With PBEsol, we obtain for ordered In0.25Al0.75P (Amm2) (-1% equibiaxial strain in (100)) a lattice constant a of 3.967 Å, a lattice constant b of 7.801 Å, a lattice constant c of 11.02 Å, a density of 3.113 g/cm³, a mean distance to the nearest neighbour of 2.372 Å and a shortest distance from P to its first shell of neighbours of 2.334 Å.
With r2SCAN, we obtain for NbMoSi (Pnma) a lattice constant a of 6.802 Å, a lattice constant b of 3.386 Å, a lattice constant c of 8.067 Å, a density of 7.756 g/cm³, a mean distance to the nearest neighbour of 2.524 Å and a shortest distance from Mo to its first shell of neighbours of 2.474 Å.
With r2SCAN, we obtain for β-Nb2C (at 3 gigapascals) a lattice constant a of 5.409 Å, a lattice constant c of 4.927 Å, a density of 7.895 g/cm³, a mean distance to the nearest neighbour of 2.180 Å, a shortest distance from Nb to its first shell of neighbours of 2.177 Å and a longest distance from Nb to its first shell of neighbours of 2.200 Å. Experimentally, Nb2C (Fe2N type, P63/mmc) at ambient pressure has a density of 7800 kg/m³. Experimentally, Nb2C (hexagonal, P-31m) at ambient pressure has a = 5.417, c = 4.972 Å.
Calculations on ordered Ge0.5Sn0.5S0.25Te0.625Se0.125 (P2/m) (+3% equibiaxial strain in (001)) with r2SCAN yield a lattice constant a of 7.522 Å, a lattice constant b of 4.353 Å and a density of 5.803 g/cm³.